Calculated properties

Calculations on URuH5 (Immm) with r²SCAN yield an optical absorption per unit volume of a small spherical particle in water between 400 and 700 nm of 12 μm²/μm³ and an optical absorption per unit volume of a small spherical particle in water between 700 and 1350 nm of 5.5 μm²/μm³.
With r²SCAN+rVV10, we obtain for C16H18N2O9 (No. 1) a C24 of -3.8 GPa, a C25 of 2.7 GPa, a C26 of -9.1 GPa, a C34 of -2.0 GPa, a C35 of -0.4 GPa and a C36 of -1.7 GPa.
With r²SCAN, we obtain for LaRh2Si2N (I4/mmm) a volume per atom of 15.8 Å^3/atom.
Calculations on In4Cu3Sr8N5 (No. 71) with r²SCAN yield an optical absorption per unit volume of a small spherical particle in water between 400 and 700 nm of 15 μm²/μm³ and an optical absorption per unit volume of a small spherical particle in water between 700 and 1350 nm of 4.2 μm²/μm³.
With r²SCAN, we obtain for YAg4Al2 (I4/mmm) an optical dielectric constant (real part, 633 nm) of -1.3 and an ε_2 at 633 nm of 17.
With r²SCAN+rVV10, we obtain for Rb5I4Br (No. 139) an electron eff. mass (ab plane) of 0.36 mₑ and a m_e* along c of 0.39 mₑ.
With r²SCAN, we obtain for Ta3Ru (Cmcm) a reflectivity (450 nm) of 61 %, a reflectivity (550 nm) of 63 %, a reflectivity (633 nm) of 65 % and a reflectivity (650 nm) of 65 %.
Calculations on Tl2ZnSnS4 (I-42m) with r²SCAN+rVV10 yield an energy above the hull (EAH) of 30 meV/atom, an atomization energy per atom of 3.37 eV/atom, a mass density of 6.16 g/cm3 and a DFT+SOC formation energy of -0.562 eV/atom.
Calculations on hexagonal Eu2O3 with r²SCAN yield a mean Eu Bader volume of 15.2 Å^3 and a mean O Bader volume of 13.8 Å^3.
Calculations on Ca3Ag3P (Cmcm) with r²SCAN yield an optical dielectric constant (real part, 633 nm) of -0.47 and an ε_2 at 633 nm of 14.
With r²SCAN+U, we obtain for TiVO4 (Pmn21) an opposite-spin valence band edge below the VBM of 1.54 eV and an energy separation between the spin-up and spin-down conduction band minima of 0.41 eV.
Calculations on Ba2LaMg9 (R-3m) with r²SCAN yield a reflectivity (450 nm) of 59 %, a reflectivity (550 nm) of 52 %, a reflectivity (633 nm) of 62 % and a reflectivity (650 nm) of 64 %.
With r²SCAN+rVV10, we obtain for SnPbGeBr6 (No. 102) a mean net atomic charge of Pb from Bader analysis of 1.22 e, a mean net atomic charge of Sn from Bader analysis of 1.22 e, a mean net atomic charge of Ge from Bader analysis of 1.03 e and a mean net atomic charge of Br from Bader analysis of -0.58 e.
Calculations on CuPtNbMg (No. 216) with r²SCAN yield a N(E_F) of 0.22 per eV per atom.
Calculations on VMnP2O7 (No. 5) with r²SCAN+U yield a bulk modulus K of 131 GPa.
With r²SCAN shifted to the HSE06 gap, we obtain for Sr4Sb6O19 (No. 197) a photon energy at which the direct absorption coefficient reaches 10 μm⁻¹ of 5.43 eV, an α_dir(589 nm) of 0.00 per μm and an ideal PCE at 0.5 μm absorber thickness (direct transitions only) of 0.2 %.
Calculations on CrCo3O8 (No. 9) with r²SCAN+U yield a C46 of -0.6 GPa.
With r²SCAN, we obtain for Al4Rh2LaCa (No. 38) a formation energy of -0.79 eV/atom.
With r²SCAN+rVV10, we obtain for HgGa2TeS3 (P1) a density-of-states mass of conduction electrons of 0.20 mₑ, an effective density of states in the conduction band at 300 K of 2.2e+18 per cm³, an energy separation between the two lowest conduction bands of 1.53 eV, a hole effective mass of 0.67 mₑ, a m*_DOS,h of 1.0 mₑ and a valence-band effective DOS at 300 K of 2.6e+19 per cm³.
With r²SCAN, we obtain for Pd4CaP3 (No. 123) a volume per atom of 16.1 Å^3/atom.
Calculations on EuTe (Pm-3m) with HSE yield a computed E_g (one spin channel) of 1.18 eV.
With r²SCAN+rVV10 shifted to the HSE06 gap, we obtain for WRbCsS4 (No. 11) a photon energy at which the direct absorption coefficient reaches 1 μm⁻¹ of 3.04 eV, a computed energy difference ΔE (absorption onset minus band gap) of 0.04 eV, a photon energy at which the direct absorption coefficient reaches 10 μm⁻¹ of 3.26 eV, an α_dir(589 nm) of 0.00 per μm and an ideal PCE at 0.5 μm absorber thickness (direct transitions only) of 4.0 %.
With r²SCAN, we obtain for Rh3MgSc2 (No. 123) a main component V_zz of the EFG tensor at Sc of 0.04 ×10²¹ V/m², a main component V_zz of the EFG tensor at Mg of -0.10 ×10²¹ V/m², a quadrupole asymmetry parameter for magnesium of 0.00, a size of the Mg NMR quadrupolar coupling C_Q of 0.460 MHz and a highest ν_NQR(Mg) of 0.138 MHz.
With r²SCAN+U+rVV10, we obtain for FeMn3Cl8 (No. 12) a net spin moment of 0.00 μB per atom.
Calculations on AgHoRaS3 (No. 12) with r²SCAN+rVV10 yield an effective mass of holes in the b direction of 0.40 mₑ, a m_h* along c of 0.77 mₑ and a hole effective mass along a* of 16 mₑ.
Calculations on Ga8IrY2 (No. 123) with r²SCAN yield an unscreened free-electron (Drude) plasma energy of 5.28 eV, a lowest bare plasma energy over all polarisations of 3.63 eV, a position of the lowest plasmon resonance of 14.67 eV, a negative of the ratio of the real to the imaginary part of the permittivity at 633 nm of 0.28, an absorptance averaged over the solar spectrum in the opaque limit of 35 % and a VLT (10 nm film) of 19 %.
With r²SCAN, we obtain for Mn2CoIr (I-4m2) a shear modulus of 91.9 GPa, a Young's modulus of 231 GPa, a Poisson's ratio of 0.26, a mass density of 11.5 g/cm3, a bulk modulus under hydrostatic loading of 157 GPa and an A_U of 1.5.
With r²SCAN, we obtain for Os2Lu2Si2C (No. 12) a mean Lu Bader volume of 14.1 Å^3, a mean Os Bader volume of 21.7 Å^3, a mean Si Bader volume of 14.8 Å^3 and a mean C Bader volume of 11.7 Å^3.
With r²SCAN, we obtain for Ga2RuY6 (No. 189) a dip position in the reflection spectrum of 560 nm and a reflectance at the dip minimum of 43 %.
Calculations on GeTa(PO4)3 (R3c) with r²SCAN yield a computed volume deformation potential of the minimum direct band gap of 0.13 eV and a bulk modulus under hydrostatic loading of 92.1 GPa.
With r²SCAN, we obtain for Al3GaBa4 (No. 25) a volume per atom of 37.2 Å^3/atom.
With r²SCAN, we obtain for Zn9Pd2Y3 (No. 71) a shear modulus of 40.0 GPa, a Young's modulus of 105 GPa, a Poisson's ratio of 0.32, a mass density of 7.27 g/cm3, a bulk modulus under hydrostatic loading of 94.7 GPa and an A_U of 0.22.